DFT results

PET-OMat-S+D3(BJ) (machine-learned potential) run on Sb2SSe2 [R-3m] finished: bulk modulus K = 37 GPa
PBEsol run on monoclinic In5P3As2 [C2/m, monoclinic] finished: DOS within ~0.4 eV of E_F = 0.483 states/eV per atom